Calculated properties

## Cs₂SrO₂ (space group Pbcn, No. 60)
DFT (r2SCAN) results
atomic volume: 26.7 Å³/atom

## Sr₄Ga₈Ge₁₅ (space group R3, No. 146), temperature: 300, mass of: Ga, mass: 27.0
Boltzmann equation in r²SCAN+rVV10, with Ga's mass set to 27 results
average lattice thermal conductivity at 300 K (BTE, r2SCAN) with the atomic mass of one element changed: 0.40 W m⁻¹ K⁻¹
lattice thermal conductivity along the most conductive direction at 300 K (BTE, r2SCAN, atomic mass of one element changed): 0.42 W m⁻¹ K⁻¹
lattice thermal conductivity along the least conductive direction at 300 K (BTE, r2SCAN, one element's atomic mass modified): 0.39 W m⁻¹ K⁻¹
κ_lat anisotropy ratio (max/min) at 300 K from the r2SCAN phonon BTE with mass substitution on a single element: 1.09
isotopically pure average lattice thermal conductivity at 300 K (r2SCAN, BTE, one element's mass changed): 0.40 W m⁻¹ K⁻¹
mean phonon Γ/ω at 300 K (r2SCAN BTE, atomic mass of one species altered): 5.00 %

## Li₂CuSb(111) surface (space group F4̄3m, No. 216)
DFT (r2SCAN) results
specific surface energy: 0.56 J/m2

## MgBe₅N₄ (space group R3m, No. 160)
DFT (r2SCAN) results
net magnetization: 0.00 μB/atom